Calculated properties

When S diffusion along the Σ17 (410)[001] symmetric tilt grain boundary in fcc Cu is calculated with DFT (r2SCAN) (remark: this method missed its lab check; may depend on the cell's width), the diffusion barrier of the S interstitial or interstitialcy along [1-40] is 1.20 eV.